Calculated properties

monoclinic Hf0.5Zr0.5O2, space group P21/c, doped with terbium (6.25% of cation sites) and containing 1.56% compensating oxygen vacancies, no applied stress, one SQS realization with cell contents Hf15Zr15Tb2O63 | HSE06 on r2SCAN+rVV10 geometries (remark: not checked against measurements) | ΔE relative to the polar Pca2_1 phase: -57.0 meV per formula unit